First-principles data

compound, space group, functional, remark, result
FeB-type TiSi, Pnma, DFT-PBEsol, not checked against measurements, dimensionless electron–phonon coupling λ_el-ph 0.114; electron–phonon transport coupling parameter λ_tr for current along a 0.113; electron–phonon transport coupling parameter λ_tr for current along b 0.117; transport electron-phonon coupling strength λ_tr for current along c 0.112; ω_log 30.0 meV
Mg2Ni3P, R-3m, DFT-PBEsol, not checked against measurements, dimensionless electron–phonon coupling λ_el-ph 0.325; electron–phonon transport coupling parameter λ_tr for current along a 0.335; transport electron-phonon coupling strength λ_tr for current along c 0.408; ω_log 23.0 meV
L21 Rh2CuSn, -, DFT (r2SCAN), not checked against measurements, dimensionless electron–phonon coupling λ_el-ph 0.102; electron–phonon transport coupling parameter 0.108; ω_log 13.0 meV
cubic Laves phase Al2Lu, Fd-3m, RPBE, not checked against measurements, dimensionless electron–phonon coupling λ_el-ph 0.365; electron–phonon transport coupling parameter 0.379; ω_log 18.5 meV